| compound | space group | theory | result |
|---|---|---|---|
| Sr2NiPd4As3 | P-4m2 | r2SCAN | nearest neighbours (Ni–Pd) 2.49 Å; nearest neighbours (Pd–As) 2.49 Å; nearest neighbours (Sr–Ni) 3.30 Å |
| BaNiPtAl5 | Imm2 | r2SCAN | nearest neighbours (Ni–Al) 2.26 Å; nearest neighbours (Pt–Al) 2.41 Å; nearest neighbours (Ba–Al) 3.47 Å |
| Y3SiN | Cmcm | r2SCAN | nearest neighbours (Y–N) 2.43 Å; nearest neighbours (Y–Si) 2.95 Å |
| FeRh3Sb8 | P2/m | r2SCAN | nearest neighbours (Fe–Sb) 2.62 Å; nearest neighbours (Rh–Sb) 2.63 Å |